DFT results

Q: What does r2SCAN+SOC give for silver on the palladium site in hexagonal Pd₂Sn₃ [P6₃/mmc] (1 in 12) (remark: doubtful: it includes the strain energy of another functional's geometry)?
A: The substitution energy is 1.4 eV.